Calculated properties

[LDA + Kubo-Greenwood on PBEsol geometries] amorphous Ta36Al24N40 (a-Ta36Al24N40), melt-quenched, atoms at rest (remark: the same calculation in r2SCAN missed its lab check on glasses; the true value may be far higher, owing to localization; a learned potential made the glass): residual electrical resistivity ρ_res = 343 μΩ·cm
[HSE06 (partly with r2SCAN force constants) + T-matrix and Boltzmann transport] beta-Si3N4, oxygen interstitial defect (O_i), charge -2, no free-carrier scattering, 1e20 defects/cm³, averaged over directions (remark: the same calculation in r2SCAN missed its lab check on dopants that give free carriers; the defect's scattering is probably a little low; this method makes the pure crystal's conductivity far too high): lattice thermal conductivity at 300 K with a boundary scattering length of 20 nm = 18.1 W/(m·K), lattice thermal conductivity at 300 K with a boundary scattering length of 100 nm = 36.6 W/(m·K), lattice thermal conductivity at 300 K with a boundary scattering length of 1000 nm = 70.8 W/(m·K)